Calculated properties

Co3Cu2 (R-3m)
functional: TM
remark: doubtful: it includes the strain energy of another functional's geometry
E_form: 0.05 eV atom⁻¹

MgNbNi2 (Fm-3m)
functional: RPA@PBEsol
remark: doubtful: it includes the strain energy of another functional's geometry
E_form: -0.14 eV atom⁻¹

Fe7Mn3 (P3m1)
functional: GGA-PBEsol
E_form: -0.02 eV atom⁻¹

AgNi3Cu2 (P-3m1)
functional: PET-OMat-S (machine-learned potential)
E_form: 0.14 eV atom⁻¹

cubic ScPb2TaO6 (Fm-3m)
functional: GGA-PBEsol
E_form: -2.44 eV atom⁻¹

CIn2NSc6 (P4/mmm)
functional: SevenNet-0 (machine-learned potential)
E_form: -0.94 eV atom⁻¹

Cl6Cs2RhTl (Fm-3m)
functional: r²SCAN
E_form: -1.54 eV atom⁻¹

Ba2ZnN2 (I4/mmm)
functional: PET-OMAD-S (machine-learned potential)
E_form: -0.52 eV atom⁻¹

HfTiSnS6 (R-3), R-3 order with 0% unlike pairs
functional: LDA
remark: doubtful: it includes the strain energy of another functional's geometry
E_form: -1.23 eV atom⁻¹

BrHHfSe (R3m)
functional: rev-vdW-DF2
E_form: -1.23 eV atom⁻¹

CSi3 (P-4m2)
functional: GGA-PBEsol
E_form: 0.20 eV atom⁻¹

Cu2HgSeSiTe3 (P1)
functional: HSE06
remark: doubtful: it includes the strain energy of another functional's geometry
E_form: -0.18 eV atom⁻¹

Co5Ni3Pt2 (Amm2)
functional: r²SCAN
remark: doubtful: it includes the strain energy of another functional's geometry
E_form: -0.03 eV atom⁻¹

Pt4ScSr3 (P4/mmm)
functional: mBEEF
remark: doubtful: it includes the strain energy of another functional's geometry
E_form: -0.82 eV atom⁻¹

WNi (Pmma)
functional: PET-OMat-S (machine-learned potential)
E_form: 0.04 eV atom⁻¹

Mg2CdHgSeTe3 (Pm)
functional: GGA-PBEsol
E_form: -0.59 eV atom⁻¹

AgO6Ta2 (P-1)
functional: GGA-PBEsol
E_form: -2.23 eV atom⁻¹

Al3Co2 (I4/mmm)
functional: HSE06
remark: doubtful: it includes the strain energy of another functional's geometry
E_form: -0.47 eV atom⁻¹

InNi2 (P-3m1)
functional: GGA-PBEsol
E_form: -0.08 eV atom⁻¹

S8TiW3 (P-6m2)
functional: r²SCAN+D3(BJ)
remark: doubtful: it includes the strain energy of another functional's geometry
E_form: -1.10 eV atom⁻¹

AgC2LiN2 (R-3m)
functional: LDA
E_form: 0.04 eV atom⁻¹

Pb2SSe3Sn2 (P3m1)
functional: SOGGA11
E_form: -0.33 eV atom⁻¹

YbCu2 (Fd-3m)
functional: GGA-PBEsol
remark: doubtful: two programs disagree under PBEsol
E_form: -0.26 eV atom⁻¹

C18H4F4N4Te4 (P-1)
functional: rVV10
E_form: -0.04 eV atom⁻¹

Rh3Ni3Ru2Al8 (P4/mmm), P4/mmm order with 83% unlike pairs
functional: r²SCAN+rVV10
E_form: -0.87 eV atom⁻¹

Ga3O (P6322)
functional: SCAN
remark: doubtful: it includes the strain energy of another functional's geometry
E_form: -0.26 eV atom⁻¹

Sb2V3 (R-3m)
functional: r²SCAN+SOC
remark: doubtful: it includes the strain energy of another functional's geometry
E_form: -0.21 eV atom⁻¹

Br2Cl4Zr3 (P3m1)
functional: r²SCAN+D3(BJ)
E_form: -1.89 eV atom⁻¹

Ni3O5Sr2 (Immm)
functional: BEEF-vdW
remark: doubtful: it includes the strain energy of another functional's geometry
E_form: -1.54 eV atom⁻¹

CdTe3Zn2 (P3m1)
functional: LDA
remark: doubtful: it includes the strain energy of another functional's geometry
E_form: -0.36 eV atom⁻¹

CTeV2 (P63/mmc)
functional: r²SCAN
E_form: -0.34 eV atom⁻¹

Ga2O2Sn5Zr (Amm2)
functional: r²SCAN+D3(BJ)-ATM
E_form: -0.46 eV atom⁻¹